Calculated properties

Q: What does transition-state theory on rev-vdW-DF2//r²SCAN+rVV10 give for CF3C2H4SH adsorbed on methylated amorphous SiO2 with 2.8 × 10¹⁴ Si-CH3/cm² and 1.4 × 10¹⁴ OH/cm² (SiOCH model) (supercell area of 1.45 nm²) (remark: not checked against measurements; one patch of a glass that a learned potential made; the slab may have a lower form)?
A: The Arrhenius E_a for molecular desorption at 250 °C is 0.54 eV, the decadic logarithm of the molecular desorption rate constant in s⁻¹ at 150 °C is 10.9, the decadic logarithm of the molecular desorption rate constant in s⁻¹ at 250 °C is 12.1 and the decadic logarithm of the molecular desorption rate constant in s⁻¹ at 350 °C is 13.0.

Q: What does transition-state theory on optB88-vdW//r²SCAN+rVV10 give for CF3COOH adsorbed on clean (100) surface of TiN (supercell area of 1.16 nm²) (remark: not checked against measurements)?
A: The Arrhenius E_a for molecular desorption at 250 °C is 1.45 eV, the decadic logarithm of the molecular desorption rate constant in s⁻¹ at 150 °C is 1.0, the decadic logarithm of the molecular desorption rate constant in s⁻¹ at 250 °C is 4.3, the decadic logarithm of the molecular desorption rate constant in s⁻¹ at 350 °C is 6.6 and the decadic logarithm of the molecular desorption rate constant in s⁻¹ at 450 °C is 8.1.

Q: What does transition-state theory on rev-vdW-DF2//r²SCAN+rVV10 give for trimethylaluminium adsorbed on a full inhibitor layer of (dimethylamino)trimethylsilane (bound by SiMe3(NMe2) + H* → SiC3H9* + C2H7N; 2.7 per nm²), less one molecule per cell, on amorphous Al2O3 with 7.2×10¹⁴ OH/cm² (supercell area of 1.11 nm²) (remark: not checked against measurements; one patch of a glass that a learned potential made; the slab has a lower form; with estimated vibrations)?
A: The Arrhenius E_a for molecular desorption at 250 °C is 1.55 eV, the decadic logarithm of the molecular desorption rate constant in s⁻¹ at 150 °C is 0.6, the decadic logarithm of the molecular desorption rate constant in s⁻¹ at 250 °C is 4.1 and the decadic logarithm of the molecular desorption rate constant in s⁻¹ at 350 °C is 6.5.

Task: estimate the transition-state theory on HSE06-D3(BJ)//r²SCAN+rVV10 result for N,N-dimethylaniline adsorbed on a-Si3N4 with 4.3 NH2/nm² and 4.3 NH/nm² (supercell area of 1.16 nm²) (remark: not checked against measurements; one patch of a glass that a learned potential made; the reference surface relaxed to a lower form; the slab has a lower form).
Answer: Arrhenius E_a for molecular desorption at 250 °C 0.78 eV, decadic logarithm of the molecular desorption rate constant in s⁻¹ at 150 °C 8.1, decadic logarithm of the molecular desorption rate constant in s⁻¹ at 250 °C 9.9, decadic logarithm of the molecular desorption rate constant in s⁻¹ at 350 °C 11.1 and decadic logarithm of the molecular desorption rate constant in s⁻¹ at 450 °C 12.0

Q: What does transition-state theory on optB88-vdW//r²SCAN+rVV10 give for dicarbonyl(cyclopentadienyl)(ethyl)ruthenium adsorbed on a full inhibitor layer of acetylacetone (enol) (bound by Hacac → C5H7O2* + ½ H2; 2.5 per nm²), less one molecule per cell, on bare Ru(0001) slab (supercell area of 1.57 nm²) (remark: not checked against measurements; it binds more strongly between the inhibitors; rates may be too high at low temperature; with estimated vibrations)?
A: The Arrhenius E_a for molecular desorption at 250 °C is 0.88 eV, the decadic logarithm of the molecular desorption rate constant in s⁻¹ at 150 °C is 7.5, the decadic logarithm of the molecular desorption rate constant in s⁻¹ at 250 °C is 9.5 and the decadic logarithm of the molecular desorption rate constant in s⁻¹ at 350 °C is 10.8.

Q: What does transition-state theory on r²SCAN+rVV10 give for HfCl4 adsorbed on a full inhibitor layer of pyrrole (bound by pyrrole → C4H4N* + ½ H2; 4.7 per nm²), less one molecule per cell, on bare W(110) (1.48 nm² cell) (remark: not checked against measurements; with estimated vibrations)?
A: The Arrhenius E_a for molecular desorption at 250 °C is 1.49 eV, the log10 of the frequency factor for molecular desorption in s⁻¹ at 250 °C is 18.3, the decadic logarithm of the molecular desorption rate constant in s⁻¹ at 150 °C is 0.6, the decadic logarithm of the molecular desorption rate constant in s⁻¹ at 250 °C is 4.0 and the decadic logarithm of the molecular desorption rate constant in s⁻¹ at 350 °C is 6.3.

Task: estimate the transition-state theory on r²SCAN+rVV10 result for (cyclopentadienyl)tris(dimethylamido)hafnium adsorbed on a full inhibitor layer of iodoethane (bound by EtI → C2H5* + I*; 2.7 per nm²) on bare Cu(111) (1.48 nm² cell) (remark: not checked against measurements; with estimated vibrations).
Answer: Arrhenius E_a for molecular desorption at 250 °C 0.71 eV, log10 of the frequency factor for molecular desorption in s⁻¹ at 250 °C 19.1, decadic logarithm of the molecular desorption rate constant in s⁻¹ at 150 °C 10.6 and decadic logarithm of the molecular desorption rate constant in s⁻¹ at 250 °C 12.3

Q: What does transition-state theory on optB88-vdW//r²SCAN+rVV10 give for bis(ethylcyclopentadienyl)ruthenium adsorbed on a full inhibitor layer of trimethoxy(propyl)silane (bound by Si(nPr)(OMe)3 + H* → SiC5H13O2* + CH4O; 1.6 per nm²), less one molecule per cell, on amorphous Ta2O5 with 4.7×10¹⁴ OH/cm² (supercell area of 1.27 nm²) (remark: not checked against measurements; one patch of a glass that a learned potential made; the slab has a lower form; with estimated vibrations)?
A: The Arrhenius E_a for molecular desorption at 250 °C is 1.23 eV, the decadic logarithm of the molecular desorption rate constant in s⁻¹ at 150 °C is 3.6, the decadic logarithm of the molecular desorption rate constant in s⁻¹ at 250 °C is 6.4 and the decadic logarithm of the molecular desorption rate constant in s⁻¹ at 350 °C is 8.3.

Q: What does transition-state theory on optB88-vdW//r²SCAN+rVV10 give for bis(ethylbenzene)molybdenum adsorbed on a full inhibitor layer of trimethoxy(propyl)silane (bound by Si(nPr)(OMe)3 → SiC5H13O2* + CH2O* + ½ H2; 2.0 per nm²) on bare Mo(110) slab (supercell area of 1.54 nm²) (remark: not checked against measurements; with estimated vibrations)?
A: The Arrhenius E_a for molecular desorption at 250 °C is 0.98 eV, the decadic logarithm of the molecular desorption rate constant in s⁻¹ at 150 °C is 6.7, the decadic logarithm of the molecular desorption rate constant in s⁻¹ at 250 °C is 9.0 and the decadic logarithm of the molecular desorption rate constant in s⁻¹ at 350 °C is 10.5.

Task: estimate the transition-state theory on ωB97M-V//r²SCAN+rVV10 result for 2,2,6,6-tetramethyl-3,5-heptanedione (enol) adsorbed on amorphous HfO2 with 6.7 OH per nm² (2.39 nm² cell) (remark: not checked against measurements; one patch of a glass that a learned potential made).
Answer: Arrhenius E_a for molecular desorption at 250 °C 1.69 eV, decadic logarithm of the molecular desorption rate constant in s⁻¹ at 150 °C -1.2, decadic logarithm of the molecular desorption rate constant in s⁻¹ at 250 °C 2.6, decadic logarithm of the molecular desorption rate constant in s⁻¹ at 350 °C 5.2 and decadic logarithm of the molecular desorption rate constant in s⁻¹ at 450 °C 7.1